Calculated properties

Calculations on Li2NiW2O8 (space group P-1) (-1% biaxial strain in the (010) plane) with MACE-MPA-0 (machine-learned potential) yield an energy relative to the unstrained structure of 1.394 meV atom⁻¹ and a mean in-plane stress σ∥ (positive = tensile) of -2.026 GPa.
Calculations on BaPbZr2O6 (space group #123) (+1.6% uniaxial strain along [001]) with PET-OMAD-S (machine-learned potential) yield an energy relative to the unstrained structure of 2.960 meV atom⁻¹ and an axial stress under uniaxial loading (tensile positive) of 4.046 GPa.
With MACE-MPA-0+D3(BJ) (machine-learned potential), we obtain for SnPtS4 (space group #10) (-2.25% biaxial strain in the (001) plane, other dimensions held) an energy relative to the unstrained structure of 8.510 meV atom⁻¹ and a mean in-plane stress σ∥ (positive = tensile) of -3.075 GPa.
Calculations on ordered ZnS0.5Se0.5 (space group #115) (+1% biaxial strain in the (001) plane) with LAK yield an energy relative to the unstrained structure of 1.165 meV atom⁻¹ and a mean in-plane stress σ∥ (positive = tensile) of 0.872 GPa.
With PBEsol, we obtain for ordered Ga0.5In1.5O3 (space group #6) (+1% uniaxial strain along [100]) an energy relative to the unstrained structure of 0.550 meV atom⁻¹ and an axial stress under uniaxial loading (tensile positive) of 1.532 GPa.
Calculations on high quartz (silicon(IV) oxide) (-2.4% biaxial strain in the (0001) plane) with r2SCAN yield an energy relative to the unstrained structure of 7.509 meV atom⁻¹ and a mean in-plane stress σ∥ (positive = tensile) of -3.657 GPa.
With GFN1-xTB (tight binding), we obtain for Bi2Se (space group #164) (+2.4% biaxial strain in the (10-10) plane) an energy relative to the unstrained structure of -16.00 meV atom⁻¹ and a mean in-plane stress σ∥ (positive = tensile) of 1.682 GPa.
With PET-OMAD-S (machine-learned potential), we obtain for TlO4Cl (space group #216) (+3% biaxial strain in the (001) plane, other dimensions held) an energy relative to the unstrained structure of 3.334 meV atom⁻¹ and a mean in-plane stress σ∥ (positive = tensile) of 0.844 GPa.
With MACE-MPA-0 (machine-learned potential), we obtain for Fe3PtNi4 (space group #166) (+2.25% biaxial strain in the (0001) plane) an energy relative to the unstrained structure of 12.51 meV atom⁻¹ and a mean in-plane stress σ∥ (positive = tensile) of 6.996 GPa.
Calculations on TaWSe4 (space group #12) (+3% uniaxial strain along [001]) with PBE+D3(BJ) yield an energy relative to the unstrained structure of 8.678 meV atom⁻¹ and an axial stress under uniaxial loading (tensile positive) of 4.650 GPa.
Calculations on marcasite ferrous disulfide (-1.5% biaxial strain in the (001) plane) with PET-OMat-S (machine-learned potential) yield an energy relative to the unstrained structure of 7.128 meV atom⁻¹ and a mean in-plane stress σ∥ (positive = tensile) of -5.778 GPa.
Calculations on LaPb2NbO6 (space group #38) (-0.75% biaxial strain in the (001) plane) with PBE yield an energy relative to the unstrained structure of 0.841 meV atom⁻¹ and a mean in-plane stress σ∥ (positive = tensile) of -0.874 GPa.